DFT results

Compound; Space group; Case; Functional; Remark; Result
V_Mo–V_S divacancy in free-standing monolayer 2H-MoS₂; -; -; rev-vdW-DF2; not checked against measurements; "E_f(q = 0) relative to bcc Mo and α-S 7.93 eV; E_f (q = 0, Mo-rich) 6.59 eV; E_f (q = 0, S-rich) 5.26 eV"
Si + Co system (two neutral atoms in free space); -; lowest-energy spin-unrestricted solution found; scalar-relativistic MP2; unlike r2SCAN's; 2M_S at R = 0.45 Å 1
wurtzite Al0.67Sc0.33N with Ti on 4.17% of the cation sites and C on 4.17% of the anion sites; -; stress-free, one quasi-random Al30Sc16Ti2C2N46 cell; hybrid DFT (HSE06); -; "clamped static relative permittivity perpendicular to the c axis 9.72; ε∥(0) for E ∥ c at fixed strain 13.89"
the third transition state in the aqueous cleavage of the Ge-Ge bond of Ge(GeH3)(OH)2-GeH3 (a cluster model of germanium) by HF with HCl; -; "3 further explicit waters, etchant at 1 mol/L, its parts already together, associative path; at this point: 2 H transfers"; B3LYP-D4/C-PCM; -; "germanium–germanium separation along the bond to the leaving group 4.292 angstrom; imaginary frequency (absolute value) 638 cm-1"
an adatom of Li on free-standing monolayer h-BN; -; -; r²SCAN+rVV10 + spin-orbit coupling; such values missed their lab check; "(+1/0) charge transition level above the VBM 2.64 eV; (+1/0) charge transition level relative to the vacuum level -3.40 eV"
silicon-I; -; F on a lattice site, 1×10²⁰ cm⁻³ defects in the +1 charge state, F displaced from the lattice site on relaxation, without phonon–carrier scattering; r²SCAN + T-matrix and Boltzmann transport; "this method missed its lab check on dopants that give free carriers; rough, as an atom is too loosely held to be harmonic"; "average phonon-defect relaxation rate 1/τ at 1 THz, mass mismatch only 0.0027 ns⁻¹; average phonon-defect relaxation rate 1/τ at 1.5 THz, mass mismatch only 0.014 ns⁻¹; average phonon-defect relaxation rate 1/τ at 2 THz, mass mismatch only 0.049 ns⁻¹; average phonon-defect relaxation rate 1/τ at 3 THz, mass mismatch only 0.35 ns⁻¹; average phonon-defect relaxation rate 1/τ at 4 THz, mass mismatch only 2.2 ns⁻¹; average phonon-defect relaxation rate 1/τ at 6 THz, mass mismatch only 6.8 ns⁻¹"
bare Ru(0001) surface; -; ordered monolayer of the phosphonic acid C12H11O3P (R-PO(OH)2 → RPO3H* + ½ H2, R = biphenyl-4-yl), packing density 3.17 molecules/nm², 1 per supercell; rev-vdW-DF2; "this kind of calculation missed its lab check; such tilts were far too large"; inclination of the molecular tails to the surface normal 41 degrees
YPdTl; P-62m; r2SCAN structure; HSE06 + Boltzmann transport with a constant mean free path; not checked against measurements; "[ρ(B) − ρ(0)]/ρ(0) (orbital, B ⊥ J, mean of three axes, Bλ = 100 T nm) 3.1 %; [ρ(B) − ρ(0)]/ρ(0) (orbital, B ⊥ J, mean of three axes, Bλ = 1000 T nm) 61 %; longitudinal orbital MR (three-axis average, field × mean free path = 100 T nm) 0.97 %; longitudinal orbital MR (three-axis average, field × mean free path = 1000 T nm) 15 %"
bare (101) surface of anatase TiO₂; -; ordered monolayer of the thiol C4H10S (R-SH → RS* + H*, R = butyl, H* on a surface anion), packing density 3.45 molecules/nm², 2 per supercell; BEEF-vdW on rev-vdW-DF2 geometries; "not checked against measurements; protons moved, so the layer isn't quite the equation's product"; per-molecule reaction energy ΔEr (from the uncoated surface and gaseous reactant, ΔEr < 0 favorable) -0.64 eV
a-HfO₂ with a surface OH coverage of 6.7 per nm²; -; "reaction C2H5S* + H* → EtSH at a full inhibitor layer of ethanethiol (bound by EtSH + OH* → C2H5S* + H2O; 3.3 per nm²), 1.19 nm² supercell"; r²SCAN+rVV10; "this method missed its lab check on layers' densities and losses; one patch of a glass that a learned potential made; the reference surface relaxed to a lower form"; "activation energy 0.82 eV; ΔE_rxn to the adsorbed products 0.81 eV; reaction energy including product desorption 2.34 eV; desorption energy of the gaseous by-product 1.53 eV"
clean Mo(110) surface after uptake of 10.7 H atoms/nm²; -; 0.84 nm² surface cell; r²SCAN+rVV10; -; "initial-state mean Bader charge of the surface molybdenum atoms that go on to bond 2 added H -0.07 e; mean QTAIM (Bader) atomic charge of surface Mo in the modified surface, 2 added H attached 0.27 e; mean Mo–Mo back-bond length before modification, for back bonds that stay intact, surface Mo bonded to 2 of the added H 2.695 angstrom; mean bond distance from surface Mo carrying 2 added H to its back-bonded Mo neighbours, intact bonds, after modification 2.706 angstrom"
clean W(110) surface; -; "reaction [C5H7O2]* + Hf(NEtMe)4 → NEtMe* + [C5H7O2]Hf(NEtMe)3* (Hf(NEtMe)4 = tetrakis(ethylmethylamido)hafnium) at a full inhibitor layer of acetylacetone (enol) (bound by Hacac → C5H7O2* + ½ H2; 2.7 per nm²), 1.48 nm² supercell, gas pressure 10 Pa"; transition-state theory on r²SCAN+rVV10; "not checked against measurements; from a constrained structure, not a true saddle; with estimated vibrations"; "log10 of the forward prefactor in s⁻¹ at 250 °C, with the adsorbed state as the initial state 9.4; log10(k/s⁻¹) from the adsorbed state at 250 °C -36.6"